With BLYP, we obtain for W3MoZr2N6 (#8) (remark: doubtful: it includes the strain energy of another functional's geometry) a formation energy referenced to the Cmc21 phases of ZrMo2N3 and ZrW2N3 of -2.115 meV per atom.